Calculated properties

At the r2SCAN level, PtCu2AuZn4 (Pmm2) shows an occupation n_3d per Zn atom of 10 and an E_F-referenced center of mass of the occupied Zn 3d partial DOS of -7.78 eV.
According to r2SCAN, TaTiKO5 (Pnma, #62) has an average QTAIM charge of K of 0.88 e, an average QTAIM charge of Ti of 2.32 e, an average QTAIM charge of Ta of 2.97 e and an average QTAIM charge of O of -1.23 e.